compound & case & theory & remark & result \\
\hline
W(110) (clean surface) & reaction Hf(NEtMe)4 → C12H31HfN4* + H* (by C-H scission; Hf(NEtMe)4 = tetrakis(ethylmethylamido)hafnium) at a full inhibitor layer of 3-hexyne (bound by hexyne → C6H9* + ½ H2; 3.4 per nm²), cell footprint 1.48 nm², gas pressure set to 10 Pa & transition-state theory on rev-vdW-DF2//r2SCAN+rVV10 & not checked against measurements; assumes that the H is carried off; with estimated vibrations & log10 of the net rate per site in s⁻¹ at 150 °C, ignoring competing reactions -23.1; log10 of the net rate per site in s⁻¹ at 250 °C, ignoring competing reactions -20.1; log10 of the net rate per site in s⁻¹ at 350 °C, ignoring competing reactions -18.0 \\
wurtzite GaN co-doped with Sr (4.17% of cation sites) and Ti (4.17% of cation sites) & fully relaxed, single Ga$_{44}$Sr$_2$Ti$_2$N$_{48}$ SQS & r2SCAN+rVV10 & - & volume per cation site 23.31 Å³; c/a axial ratio 1.621; mean wurtzite internal parameter u 0.3777 \\
amorphous HfO$_2$ capacitor with W(110) electrodes and 6.2 excess O atoms per nm² & W atom (bonded to 3 O at 2.09 to 2.23 Å and 4 W at 2.74 to 3.27 Å; in the electrode's outer plane) in a stack & PBEsol ΔSCF on r2SCAN geometries & atoms' shifts narrowly missed their lab check; one small model of the interface; the stack has a lower, rebuilt form & W 4f7/2 CEBE (zero at E$_F$, scale calibrated to one measured line) 31.76 eV; W 4f binding energy shift relative to the average peak position in the electrode interior 0.63 eV; ΔE$_B$(W 4f, initial state) relative to the electrode interior mean 0.79 eV; final-state contribution to the W 4f core-level shift relative to the mean line inside the electrode -0.16 eV \\
amorphous SiO2 with 4.1 OH per nm² & Cl atom (in C3H7ClSi; bonded to Si; accepting an H bond from O) of the adsorbed product of the step O-H* + O-Si(nPr)Cl2* → (O)2Si(nPr)Cl* + HCl (earlier: Si(nPr)Cl3 binds at O-H and loses Cl as HCl), coverage 0.69 per nm² & r2SCAN+rVV10 & one small patch, and a learned potential made the glass; the surface is metastable, as it has a lower form; the product may have lower forms & Cl–Si bond length 2.05 Å; d(H···A) of the H-bond accepted from O 2.40 Å; perpendicular height above the outermost heavy atom of the adsorbate-free substrate 1.2 Å \\
Cl interstitial in an amorphous In-Zn mixed oxide (In:Zn = 1:3 by moles of metal) & at a site where it rests at charge -1 as a chloride ion, with Cl bonded to Zn at 2.26 Å, Zn at 2.62 Å, Zn at 2.79 Å, In at 2.83 Å, Fermi level at the conduction band minimum, against ½Cl2 & DFT (r2SCAN) & a learned potential made the glass; not checked against measurements; one site in one model; includes a lasting rearrangement of the glass & energy of formation for charge state -1 -0.25 eV \\
NH$_2$/NH-terminated β-Si$_3$N$_4$(0001) (6.0 NH$_2$ nm⁻², 6.0 NH nm⁻²) & reaction N-H* + CoCp2 → N-Co(C5H5)* + CpH (first ligand exchange), surface supercell of 1.50 nm² & r2SCAN+rVV10 & not checked against measurements; its electronic state is in doubt & reaction energy ΔE, separated reactants → separated products 1.18 eV; ΔE$_{rxn}$ from the separated reactants to the separated products, at the most favourable site found 0.93 eV; ΔE$_{des}$ of the gaseous product 0.09 eV \\
amorphous In2O3 & In atom (bonded to 5 O at 2.04 to 2.24 Å), defect-free, quenched sample 1 & DFT (r2SCAN) & such values missed their lab check, which had only other elements; a learned potential made the glass & ¹¹⁵In quadrupolar coupling constant C_Q 304 MHz; quadrupolar asymmetry 0.52 \\
chlorine substituting for oxygen in amorphous InGaZnO$_4$ with a low density of 5.53 g/cm³ & O site, original bond lengths 1.86 Å (Ga), 1.96 Å (Zn), 2.11 Å (In) & DFT (r2SCAN) & a learned potential made the glass; not checked against measurements; one site in one model & reaction energy ΔE for V_O (charge 0) + ½Cl$_2$ → filled site (charge +1) with E$_F$ at the conduction band minimum (negative if favourable) -2.72 eV; reaction energy ΔE for V_O (charge +2) + ½Cl$_2$ → filled site (charge +1) with E$_F$ at the conduction band minimum (negative if favourable) -2.49 eV \\
AlMe2(OiPr) adsorbed on bare Ir(111) & coverage 0.98 per nm², intact & rev-vdW-DF2 & partly dissociated, with a bond stretched by over 18% & shortest Al_ads–Ir_surf bond distance 2.48 Å \\
bare Pt(111) slab & Ru atom (in O3Ru; bonded to 3 O, and to Pt of the surface) of the adsorbed product of the step RuO4 → RuO3* + O*, adsorption density 0.94 nm⁻² & RPBE ΔSCF on r2SCAN+rVV10 geometries & not checked against measurements; the program warned about the relaxation's electronic state; the product may have lower forms; less sure for a transition metal in a compound & Ru 3d5/2 chemical shift from ruthenium bonded to 4 O in the free RuO$_4$ molecule, vacuum-referenced by adding the adsorbate-free surface's work function -7.29 eV \\
amorphous InGaZnO_x (In/Ga/Zn molar ratio 1/3/6) & Zn atom (neighbours O at 1.94, 2.00 and 2.03 Å; H at 1.67 Å; nearest metal Zn at 2.75 Å; 1.67 Å from the defect) at an O vacancy holding one H (charge +1; as H on metal; the missing O was bonded to 1 Ga and 3 Zn; nearest metals Zn at 1.8 Å, Zn at 1.9 Å, Zn at 2.3 Å, Ga at 2.8 Å and Zn at 3.3 Å) & HSE06 on r2SCAN geometries & such values missed their lab check; a learned potential made the glass & C_Q(⁶⁷Zn) 18.9 MHz; quadrupolar asymmetry 0.63 \\
AlN(0001), with three F for every four top Al atoms & surface Al atom (bonded to 3 N, and to Cl of the adsorbate; 1.7 Å below the adsorbate-free surface's top heavy atom) beside reacted HCl (split into Cl (on Al) and H (on F)), coverage 1.00 per nm² & PBEsol ΔSCF on r2SCAN+rVV10 geometries & its lab check passed, but had no case like this; the slab has an unscreened polarization field; the slab's own field lowers the top's lines by roughly 0.55 eV against the substrate's; its calibration, in a metal, may not carry over; other products may be lower & Al 2p3/2 binding energy (referenced to the vacuum level of the adsorbate-free surface, calibrated to one measured line) 80.05 eV \\
silicon (100) surface in the 2×1 reconstruction with one chlorine atom at each end of every dimer & etch step (*Si)2(*SiCl)SiCl → the surface without it + SiCl2(g) (SiCl2 leaving, with its neighbour's Cl; biaxially strained by -2%), in-plane cell area of 1.14 nm² & transition-state theory on HSE06-D3(BJ)//r2SCAN+rVV10 & r2SCAN+rVV10 missed its lab check on barriers; for the first to leave a perfect terrace; the products lie above the transition state & lg(k/s⁻¹) for surmounting the energy barrier at 25 °C -65.2; lg(k/s⁻¹) for surmounting the energy barrier at 250 °C -30.5; lg(k/s⁻¹) for surmounting the energy barrier at 600 °C -12.0 \\
hydroxylated ($\bar{1}$11) face of monoclinic-phase HfO$_2$ with singly coordinated OH at 2.3 nm⁻² and bridging OH at 2.3 nm⁻² & band of the Hf-O stretch of OH bonded to Hf (mixed with the torsion of OH bonded to Hf; 2 modes per cell) at the reacting site before the step O-H* + HfI4 → O-HfI3* + HI, simulation cell of 1.3 nm² & DFT-PBEsol & such values missed their lab check in r2SCAN+rVV10; less sure, as it couples to atoms that were held & ω$_{harm}$ (intensity-weighted mean) 506 cm⁻¹ \\
gaseous POI & name: iodooxophosphorus & binary-encounter-Bethe (BEB) theory on Hartree-Fock orbitals with an ωB97M-V threshold & not checked against measurements & Maxwellian electron-impact ionization rate coefficient at T$_e$ = 2 eV 3.4e-16 m³/s; Maxwellian electron-impact ionization rate coefficient at T$_e$ = 3 eV 2.6e-15 m³/s; Maxwellian electron-impact ionization rate coefficient at T$_e$ = 5 eV 1.6e-14 m³/s; Maxwellian electron-impact ionization rate coefficient at T$_e$ = 10 eV 7.3e-14 m³/s \\
amorphous indium zinc oxide with an atomic In:Zn ratio of 2:1 & H on metal at interstitial H (charge -1) & DFT (r2SCAN) & such values missed their lab check, which had only other elements; a learned potential made the glass; some sites aren't minima in HSE06; most sites probably have a lower form & ²H nuclear quadrupole coupling constant C_Q (mean absolute value, 8 sites) 0.054 MHz; ²H C_Q magnitude (min. of 8 sites) 0.033 MHz; upper end of the range of ²H C_Q magnitudes at 8 sites 0.084 MHz; ²H NQCC (C_Q) magnitude scatter (1σ, N = 8 sites) 0.018 MHz; size of the quadrupole coupling C_Q of ²H (mean over the 4 sites where it's bonded to 2 In) 0.048 MHz; size of the quadrupole coupling C_Q of ²H (mean over the 3 sites where it's bonded to 1 In and 1 Zn) 0.061 MHz \\